Computed values

- Ge2N2O (Cmc21, orthorhombic), +1% strain applied along the [010] axis: HSE06 calculated bandgap 4.4 eV
- CuIn2SbSe2 (I-4m2, tetragonal): r2SCAN+D3(BJ) calculated bandgap 0.0 eV
- Sr4PbTeSe4 (I4/m, tetragonal): DSH calculated bandgap 2.5 eV
- SiN (Pnnm): HSE06 calculated bandgap 2.7 eV
- YTiPO (P4/nmm, tetragonal), using the YRuPO cell parameters: PBEsol+DMFT calculated bandgap 0.0 eV
- ordered In0.5Ga0.5Se0.75Te0.25 (R3m, rhombohedral): revPBE0 calculated bandgap 1.8 eV
- Pb5S3Se2 (R-3m), -4.5% uniaxial strain along [0001]: optB88-vdW calculated bandgap 0.2 eV
- TaCuGa2 (P4/mmm, tetragonal): HSE06 calculated bandgap 0.0 eV
- ordered In2Se1.5S1.5 (Cm, monoclinic): LDA calculated bandgap 0.7 eV
- Cu2SiS2Te (Imm2, orthorhombic), at 12 GPa: TASK calculated bandgap 1.2 eV
- Al2BP3 (Imm2, orthorhombic), +1.5% (001) biaxial strain: DD-r2SCANH calculated bandgap 1.6 eV
- Na2PbSe2 (P-3m1, trigonal): HSE06 calculated bandgap 2.1 eV
- TiSnPtS6 (P3m1, trigonal), using the TiSnPtSe6 cell parameters: HSE06+D3(BJ) calculated bandgap 1.0 eV
- Ca2IrZn6 (P-3m1, trigonal): PBEsol calculated bandgap 0.0 eV
- Cd2GeSe4 (I-42m, tetragonal), +1.6% (001) biaxial strain: HSE06 calculated bandgap 2.3 eV
- La2AsSe (P4/mmm, tetragonal): sX-LDA calculated bandgap 0.0 eV